Compound  System  Functional  Remark  Result
XeF2 adsorbed on 4H-SiC(0001), with one OH on each top Si atom  coverage 1.02 per nm², intact  r2SCAN+rVV10  an idealized termination  surface distortion energy 0.09 eV; deformation energy of the adsorbate 0.00 eV; interaction energy of adsorbate and substrate frozen in their adsorbed geometries -0.43 eV; E_c^nl contribution to E_ads -0.19 eV; ΔZPE_ads 0.01 eV; highest adsorbate harmonic frequency 535 cm^-1
Sn(NMe2)4 adsorbed on Si(100)-(2×1), with one H on each dimer atom  adsorbed without dissociation, 0.85/nm²  r2SCAN+rVV10  at best metastable, as a reacted form is lower in r2SCAN+rVV10  surface distortion energy 0.01 eV; deformation energy of the adsorbate 0.04 eV; interaction energy of adsorbate and substrate frozen in their adsorbed geometries -0.66 eV; E_c^nl contribution to E_ads -0.55 eV
ZnMe2 adsorbed on bare CoSi2(111), ending in a Si-Co-Si trilayer  adsorbed without dissociation, 0.91/nm²  r2SCAN+rVV10  at best metastable, as a reacted form is lower in r2SCAN+rVV10  surface distortion energy 0.00 eV; deformation energy of the adsorbate 0.04 eV; interaction energy of adsorbate and substrate frozen in their adsorbed geometries -0.48 eV; E_c^nl contribution to E_ads -0.27 eV
Cr(CO)6 on unpassivated, bare Co(0001)  adsorbed without dissociation, 1.19/nm²  r2SCAN+rVV10  -  surface distortion energy 0.38 eV; deformation energy of the adsorbate 3.52 eV; interaction energy of adsorbate and substrate frozen in their adsorbed geometries -5.98 eV; E_c^nl contribution to E_ads -0.95 eV
adsorbed TiBr4 on clean Pnma NiSi(010), with b the shortest cell edge  adsorbed without dissociation, 0.89/nm²  r2SCAN+rVV10  the thin slab distorts; the surface is metastable, as it has a lower form; at best metastable, as a reacted form is lower in r2SCAN+rVV10  surface distortion energy 0.25 eV; deformation energy of the adsorbate 2.75 eV; interaction energy of adsorbate and substrate frozen in their adsorbed geometries -5.45 eV; E_c^nl contribution to E_ads -0.68 eV; ΔZPE_ads 0.00 eV; highest adsorbate harmonic frequency 355 cm^-1
WCl5 on freestanding 1L-MoS2  adsorbed without dissociation, 0.72/nm²  r2SCAN+rVV10  -  surface distortion energy 0.00 eV; deformation energy of the adsorbate 0.00 eV; interaction energy of adsorbate and substrate frozen in their adsorbed geometries -0.47 eV; E_c^nl contribution to E_ads -0.36 eV; ΔZPE_ads 0.01 eV; highest adsorbate harmonic frequency 420 cm^-1
SiH3(NiPr2)/m-ZrO2(-111) (clean surface)  adsorbed without dissociation, 0.75/nm²  r2SCAN+rVV10  -  surface distortion energy 0.57 eV; deformation energy of the adsorbate 1.96 eV; interaction energy of adsorbate and substrate frozen in their adsorbed geometries -3.79 eV; E_c^nl contribution to E_ads -0.66 eV
N2H4 adsorbed on the amorphous Al2O3 surface carrying 7.2 OH per square nanometre  adsorbed without dissociation, 0.90/nm²  r2SCAN+rVV10  one small patch, and a learned potential made the glass; the surface is metastable, as it has a lower form  surface distortion energy 0.39 eV; deformation energy of the adsorbate 0.01 eV; interaction energy of adsorbate and substrate frozen in their adsorbed geometries -1.91 eV; E_c^nl contribution to E_ads -0.19 eV; ΔZPE_ads 0.11 eV; highest adsorbate harmonic frequency 3537 cm^-1